{"compound": "parallel two-layer GaS with the top layer sliding from BccB to CaaC over an AbbA bottom layer", "system": "at -2% biaxial strain, sites lettered from the bottom, anions in capitals", "method": "r²SCAN+rVV10", "remark": "this method missed its lab check", "FK-model width of a shear domain boundary [nm]": 4.74}
{"compound": "dissociation step *Mo(CH₂CHCHCH₂)₃ → *Mo(CH₂CHCHCH₂)₂ + *CH₂CHCHCH₂ on H/Mo(110) with 11.4 H atoms per nm² already on the surface", "system": "1.75 nm² cell", "method": "harmonic transition-state theory on r²SCAN+rVV10//rev-vdW-DF2", "remark": "the same calculation in rev-vdW-DF2 missed its lab check on clean surfaces' barriers; the barrier may be far too high, as the path may not begin at the reactant's lowest pose; may be too fast, as any rise to the separated fragments isn't counted", "log10 k_fwd (s⁻¹) at 200 °C": -3.2, "log10 k_fwd (s⁻¹) at 300 °C": -0.2, "log10 k_fwd (s⁻¹) at 400 °C": 1.9, "log10 of the reactive sticking coefficient at 300 °C, neglecting site blocking by the layer": 0.0}
{"compound": "H₂O(ad) → OH(ad) + H(ad) on EtCp/Ir(211) (EtCp precoverage 1.6 × 10¹⁴ cm⁻²)", "system": "1.82 nm² cell", "method": "rev-vdW-DF2", "remark": "this method missed its lab check on clean surfaces' barriers; the clean surface's cell may differ in width", "transition-state destabilisation relative to the clean surface, both energies referenced to the gas (positive = less stable) [eV]": -0.02}
{"compound": "amorphous In-Ga oxide (In:Ga = 1:2)", "system": "O atom (bonded to 2 Ga; 3.24 Å from the defect) at interstitial H (charge -1; as a hydroxyl; nearest metals Ga at 2.4 Å, In at 2.6 Å, Ga at 2.7 Å, Ga at 2.8 Å and Ga at 3.1 Å)", "method": "DFT-r2SCAN", "remark": "not checked against measurements; a learned potential made the glass; metals trap two of the electrons, and in HSE06 such forms are almost never as stable as charge +1; includes a lasting rearrangement of the glass; without the cell's charged background, about 0.2 eV higher per unit of positive charge; with the core hole its sign may differ", "O 1s XPS binding energy shift (initial-state approximation) referenced to the mean of all O sites in the defect-free film [eV]": -0.60, "initial-state O 1s core-level binding energy shift relative to the same atom in the defect-free structure [eV]": 0.32}
{"compound": "zinc-blende CdTe", "space_group": "F-43m", "system": "Ru on Cd's site, net spin 3 μB at charge +1 and 4 μB at charge 0, in a metastable form at charge +1", "method": "r²SCAN + one-dimensional multiphonon theory with HSE06 coupling", "remark": "a lower electronic state was found; from an extrapolated curve; near or past the s-wave limit, so it only shows fast capture; such values missed their lab check badly, and real capture can be far faster", "direct multiphonon hole capture cross-section at 300 K, charge state 0 [cm²]": 8.3e-14}
{"compound": "unpassivated In₀.₅Ga₀.₅As(110) surface", "system": "etch step *In + *AsH2 + HF(g) → *In-F + AsH3(g) (HF turning AsH2 into AsH3, with its F going to In; once the site has reacted with 2 HF), 1.46 nm² cell", "method": "HSE06-D3(BJ)//r²SCAN+rVV10", "remark": "its k-points omit Γ, so the gap may be too wide; the alloy is an ordered stand-in", "computed electronic band gap of the thin slab prior to the step, with surface states included [eV]": 2.05, "slab HOMO energy vs. vacuum before the reaction step [eV]": -5.65, "lowest unoccupied orbital energy of the initial slab on the absolute vacuum scale [eV]": -3.60, "computed Eg (thin slab with surface states, after the step, any gaseous product desorbed) [eV]": 2.04, "highest occupied eigenvalue of the reacted slab, referenced to the vacuum level, with no gas-phase products present [eV]": -5.90, "vacuum-aligned lowest unoccupied level of the product slab, free of gaseous products [eV]": -3.86}
{"compound": "gaseous C2F4", "system": "name: tetrafluoroethylene", "method": "binary-encounter-Bethe (BEB) theory on G0W0 levels//ωB97X-D3(BJ)", "remark": "not checked against measurements", "total electron-impact ionization cross section at 100 eV [Å²]": 7.74, "total electron-impact ionization cross section at 200 eV [Å²]": 7.14, "total electron-impact ionization cross section at 500 eV [Å²]": 4.74, "total electron-impact ionization cross section at 1000 eV [Å²]": 3.03}
{"compound": "wurtzite BeO", "space_group": "P63mc", "system": "vacancy of O, net spin 0 μB at charge -2 and 1 μB at charge -3", "method": "DD-r²SCAN", "remark": "a lower electronic state was found; one charge is never the lowest (negative U); one vibration describes it poorly; such barriers missed their lab check, and real ones can be far lower", "classical electron-capture energy barrier from the crossing of the configuration-coordinate curves, initial charge -2 [eV]": 0.01, "ΔEb for e⁻ capture (Marcus), initial charge state -2 [eV]": 0.01}